We ran r2SCAN+rVV10 on the band of the wag of NH2 bonded to N and Ru (mixed with the N-N stretch of NH2 bonded to N and Ru; skeletal bend at Ru bonded to two N and two O; one mode per cell) at the reacting site after the step O-Ru(EtCp)* + N2H4 → O-Ru(NHNH2)* + EtCpH (earlier: Ru(EtCp)(dmpd) binds at O-H and loses dmpd as Hdmpd; dmpd = 2,4-dimethylpentadienyl) on hydroxylated (101) face of α-cristobalite SiO2 with 4.9 OH nm⁻² present as single silanols (A_cell = 1.6 nm²) (remark: such values missed their lab check in r2SCAN+rVV10; the product may have lower forms) and found that its harmonic vibrational frequency is 1067 cm^-1.
We ran binary-encounter-Bethe (BEB) theory on G0W0 levels//ωB97X-D3(BJ) on gaseous MoCl(CO)3 (name: tricarbonylchloromolybdenum) (remark: not checked against measurements) and found that its maximum total electron ionization cross section σ_max is 17.7 Å² and its position of the maximum in the electron ionisation cross-section is 81 eV.
We ran ωB97M-V/SMD//B3LYP-D4 on the wet-etch step in which HF2⁻(aq) cleaves the Si-Si bond of SiH3-SiH3 (cluster model of Si) (etchant at 1 mol/L, no additional explicit waters, associative path) (remark: this method missed its lab check; B3LYP-D4 and ωB97M-V disagree, so the saddle may be misplaced; with so few waters the barrier may be far off) and found that its gas-phase ΔEel part of the activation Gibbs energy at 25 °C is -64.3 kJ mol⁻¹, its contribution of implicit solvation to the free energy of activation at 25 °C is 100.2 kJ mol⁻¹, its ΔZPE‡ at 25 °C is 4.0 kJ mol⁻¹, its thermal enthalpy term ΔH‡_therm of the Gibbs energy of activation at 25 °C is 3.2 kJ mol⁻¹ and its entropic contribution (−TΔS‡) to the Gibbs free energy of activation at 25 °C is 27.8 kJ mol⁻¹.
We ran HSE06-D3(BJ)//r2SCAN+rVV10 on the etch step *AlF2 + *O + HF(g) + HF(g) → *AlF2-F + *O-H + HF(g) (HF splitting its H-F bond over AlF2 and O, with a second HF as the proton's relay) on a-Al2O3 with a surface fluorine concentration of 7.2 at./nm² (starting site geometry: one Al bound to F (1.65 Å), F (1.72 Å), O (1.79 Å) and O (1.82 Å), cell area: 1.11 nm²) (remark: not checked against measurements; one patch of a glass that a learned potential made; one site of one small amorphous model; other bonds change too; the surface is metastable, as it has a lower form) and found that its reaction energy E_rxn (separated reactants to separated products, best of the sites sampled) is -1.95 eV.
When the gas-phase abstraction Al(CH3CH(CH3)O)(CH3)2 + CF3 → Al(CH3CH(CH3)O)(CH2)(CH3) + CHF3 is calculated with PW6B95-D3(BJ)//ωB97X-D3(BJ), the enthalpy of reaction at 298 K is -23.0 kJ mol⁻¹.
We ran optB88-vdW//rev-vdW-DF2 on the reaction CH2C(O)CHCHCHCH* → CH2C(O)CHCHCHC* + H* on Pt(111) (remark: the same calculation in rev-vdW-DF2 missed its lab check) and found that its activation barrier relative to the adsorbed reactant is 0.93 eV.
When an Ir_C center in 4H-SiC (4H crystal with 1E20 cm-3 defects of charge -1, Ir sitting off the k-type C lattice site, carrier-phonon scattering omitted) is calculated with r2SCAN + T-matrix and Boltzmann transport (remark: this method missed its lab check on dopants that give free carriers), the ⟨τph-def⁻¹⟩ at 2 THz (mass difference only) is 4.9 ns⁻¹, the ⟨τph-def⁻¹⟩ at 3 THz (mass difference only) is 64 ns⁻¹, the ⟨τph-def⁻¹⟩ at 4 THz (mass difference only) is 810 ns⁻¹, the ⟨τph-def⁻¹⟩ at 6 THz (mass difference only) is 140 ns⁻¹, the ⟨τph-def⁻¹⟩ at 8 THz (mass difference only) is 63 ns⁻¹ and the ⟨τph-def⁻¹⟩ at 12 THz (mass difference only) is 80 ns⁻¹.
When the surface reaction Rh(CH2CHCH2)(CO)2(ads) → Rh(CO)2(ads) + CH2CHCH2(ads) on Rh(211) at an initial CH2CHCH2 coverage of 1.9 nm⁻² (lateral cell area: 1.07 nm²) is calculated with harmonic transition-state theory on optB88-vdW//rev-vdW-DF2 (remark: the same calculation in rev-vdW-DF2 missed its lab check on clean surfaces' barriers; the layer rearranges into a higher form than its reference, and a lower one may exist; may be too fast, as any rise to the separated fragments isn't counted), the base-10 logarithm of the forward reaction rate constant in s⁻¹ at 200 °C is 12.1, the base-10 logarithm of the forward reaction rate constant in s⁻¹ at 300 °C is 12.2, the base-10 logarithm of the forward reaction rate constant in s⁻¹ at 400 °C is 12.3 and the log10 of the reactive sticking probability at 300 °C, assuming no blocking by the layer is 0.0.
When CuBiP2Se6 monolayer, CuInP2S6 structure type (polar-start relaxation, P pointing up) is calculated with PBEsol (remark: not checked against measurements; another form is lower than the polar one), the vacuum-aligned VBM (upper-side vacuum) is -5.463 eV and the conduction band edge Ec relative to the vacuum level on the upper side is -4.193 eV.
We ran r2SCAN on HSE06 geometries on a Hg_Si center in β-Si3N4 (charge 0, spin 1, about Cs symmetry, nucleus: N with 2 Si at 1.71 Å and 1 Hg at 2.16 Å, 3.15 Å from the atom with the most spin) (remark: in a test radical the isotropic part was over 25% off the all-electron value) and found that its isotropic hyperfine parameter A_iso of ¹⁴N is 15.3 MHz and its axial part b of the ¹⁴N hyperfine interaction (A∥ = a_iso + 2b) is 12.4 MHz.
When interstitial H in non-crystalline Sn-Zn oxide of metal ratio Sn:Zn = 1:2 (avg. of 8 sites, 1 Sn + 2 Zn around the O of the OH group) is calculated with HSE06 (remark: a learned potential made the glass; not checked against measurements), the lowest one-hop O–O proton transfer barrier, q = +1 is 0.63 eV.
When the decomposition of adsorbed RuH2(PF3)4 to adsorbed RuH(PF3)4 and adsorbed H on aluminum-terminated RuAl(100) with 14.9 preadsorbed aluminum atoms per square nanometer (lateral cell area: 1.61 nm²) is calculated with harmonic transition-state theory on r2SCAN+rVV10//rev-vdW-DF2 (remark: the same calculation in rev-vdW-DF2 missed its lab check on clean surfaces' barriers; the layer is metastable; may be too fast, as any rise to the separated fragments isn't counted), the base-10 logarithm of the forward reaction rate constant in s⁻¹ at 200 °C is 12.2, the base-10 logarithm of the forward reaction rate constant in s⁻¹ at 300 °C is 12.4, the base-10 logarithm of the forward reaction rate constant in s⁻¹ at 400 °C is 12.6 and the log10 of the fraction of gas-phase collisions with the surface that lead to reaction at 300 °C is -0.3.
When an ordered monolayer of the phosphonic acid C7H9O3P (R-PO(OH)2 → RPO3H* + H*, R = benzyl, H* on a surface anion) on bare rutile TiO2(110) (surface density 3.49 molecules per nm², 2 in each cell) is calculated with BEEF-vdW on rev-vdW-DF2 geometries (remark: this kind of calculation missed its lab check; sensitive to the slab's thickness; such changes were mostly too negative; protons moved, so the layer isn't quite the equation's product), the vacuum level shift ΔE_vac on coating, excluding band bending is -1.44 eV.
We ran r²SCAN on an O atom (bonded to 1 Ga and 2 Zn; 2.40 Å from the defect) at an O vacancy holding two H (charge 0; as two H on metals; the missing O was bonded to 1 Ga and 3 Zn; nearest metals Ga at 1.6 Å, Zn at 2.1 Å, Zn at 2.2 Å, Zn at 2.7 Å and Zn at 3.4 Å) in non-crystalline In–Ga–Zn oxide with [In]:[Ga]:[Zn] = 1:3:6 (remark: such values missed their lab check; a learned potential made the glass) and found that its ¹⁷O NMR quadrupolar coupling parameter C_Q is 6.08 MHz and its η (EFG) is 0.75.
When the aqueous cleavage of the Sn-O bond of Sn(CH3)(OH)2-OSn(OH)2CH3 (a cluster model of a tin-oxo resist) by water (helped by NH3) (1 M etchant, +3 explicit H2O, hydrolytic cleavage) is calculated with ωB97M-V/SMD//B3LYP-D4 (remark: this method missed its lab check; the metal has fewer neighbors than in many solids, so may react far more easily than its film; the metal may hold too few waters; ωB97M-V's barriers on metals are below measured ones; forms with a further bridge, which can be much lower, were left out), the Gibbs free energy barrier at 25 °C (largest rise from the reactants or any preceding minimum) is 33.3 kJ mol⁻¹ and the log10 of the pseudo-first-order Eyring rate constant per bond in s⁻¹ at 25 °C and 1 mol/L etchant is 7.0.
We ran r²SCAN on Rh migration by the vacancy mechanism in TiC (Fm-3m) (on C's site, paired with a vacancy of C) and found that its Bader charge on Rh at the saddle point is -0.58 e, its local magnetic moment on Rh in the transition state is 0 μ_B, its saddle-point relaxation volume is 19.5 Å3, its closest Rh-C contact in the saddle-point configuration is 2.04 Å and its closest Rh-Ti contact in the saddle-point configuration is 2.20 Å.
When the first intermediate in the aqueous cleavage of the Ge-Si bond of GeH(OH)2-SiH3 (a cluster model of SiGe) by OH⁻ with N(CH3)4⁺ (3 further explicit waters, etchant at 1 mol/L, its parts already together, associative path; at this point: adduct) is calculated with ωB97M-V/SMD//B3LYP-D4, the Ge-Si WBO (bond to leaving group) is 0.93, the IAO atomic charge at the Ge centre is 1.01 e and the intrinsic atomic orbital (IAO) charge of the departing silicon is 0.37 e.
When an extra N atom in amorphous Ta75Si25 (in one cell, at the highest saddle of the easiest endless path, with nearby atoms Ta 1.93, Ta 1.95, Ta 2.03, Ta 2.38 Å away) is calculated with r²SCAN (remark: a learned potential made the glass), the partial charge on nitrogen from Bader analysis is -1.55 e, the rough estimate of the partial volume of nitrogen is 9.6 Å3 and the Δr_max over all host atoms (found for Ta) is 0.45 Å.
We ran binary-encounter-Bethe (BEB) theory on Hartree-Fock orbitals with an ωB97M-V threshold on gaseous Mo(PhEt)(CO) (name: carbonyl(ethylbenzene)molybdenum) (remark: not checked against measurements) and found that its electron-impact TICS at 8 eV is 0.986 Å² and its electron-impact TICS at 10 eV is 2.58 Å².
When Zr_1 on monolayer MoTe2 is calculated with HSE06//r2SCAN+rVV10 (remark: the same calculation in r2SCAN+rVV10 missed its lab check on barriers), the hopping barrier along the easiest diffusion direction is 0.510 eV.
We ran ωB97M-V//ωB97X-D3(BJ) on the gas-phase conversion of TaH2(CH3O)3 to TaH3(CH3O)2 via protonolysis by H2 with release of CH3OH (remark: this method missed its lab check on activation energies; the saddle lies below the separated products) and found that its enthalpy of the singlet transition state relative to the separated reactants at 298 K is 108.8 kJ mol⁻¹.
When Lu on Hf's site next to Zr on Hf's site in monoclinic HfO2 (P21/c) (charge 0, spin 1/2, about C1 symmetry, nucleus: Zr with 7 O at 2.01 to 2.27 Å, part of the defect, 3.8 Å from the atom with the most spin) is calculated with r2SCAN on HSE06 geometries, the quadrupolar coupling constant of ⁹¹Zr is -24.4 MHz and the spin density integrated over the atom's Voronoi cell is -0.002 electrons.
When an ordered monolayer of the carboxylic acid C19H38O2 (R-COOH → RCOO* + ½ H2, R = octadecyl) on bare CoSi2(111), ending in a Si-Co-Si trilayer (surface density 3.28 molecules per nm², 2 in each cell) is calculated with rev-vdW-DF2, the number of gauche defects in the chains is 0 per cell, the mean number of adsorbate–substrate bonds is 2 per molecule, the mean bond length between adsorbate O and surface Si is 1.83 Å and the adsorbate–surface O–Co bond length is 2.02 Å.
When Zn at the Rh(111)/TiN(111) coincidence interface with N-terminated TiN (Γ = 1/1.00 atoms/nm², 16:13 interface supercell, twisted by 13.9°, TiN lattice strained -0.4% and -0.4%) is calculated with r²SCAN (remark: not checked against measurements; an idealized interface, with no sites tried inside the TiN; the host has moments that may be an artifact), the fracture-surface segregation energy of a solute in Rh, from a bulk substitutional site to the Rh fracture surface, negative if bound is -0.59 eV.